We ran HSE06 on Cu₂CdSiTe₄ (C2, No. 5) and found that its computed VBM–CBM gap is 1.40 eV.

When Ta₁₁W (Cmmm, No. 65) (biaxial ε_∥ = +4.5%, (001) plane) is calculated with r2SCAN, the computed VBM–CBM gap is 0.00 eV.

We ran HSE06 on Ba2CdS3 (Pnma) and found that its computed VBM–CBM gap is 3.12 eV.

We ran HSEsol on RuIrCu₂Al₂ (Fmm2, No. 42) and found that its computed VBM–CBM gap is 0.00 eV.

We ran HSE06 on K₂SCl₄Br₂ (I4/mmm, No. 139) and found that its computed VBM–CBM gap is 2.46 eV.

We ran SOGGA on Mo₄Co₂NiPt (Pmm2, No. 25) and found that its computed VBM–CBM gap is 0.00 eV.

We ran r2SCAN on LaAsO₄ (I4₁/amd, No. 141) (biaxial ε_∥ = -3%, (001) plane) and found that its computed VBM–CBM gap is 4.81 eV.

We ran HSE06 on Li₅RhO₄ (C2/m, No. 12) and found that its computed VBM–CBM gap is 1.74 eV.